DFT results

Crystal  Space group  Functional  Largest local magnetic moment (spin contribution) [μB]
Sr2MgReO6  Fm-3m  HSEsol  0.486
MgMnF4  Cmmm  BLYP+U  4.692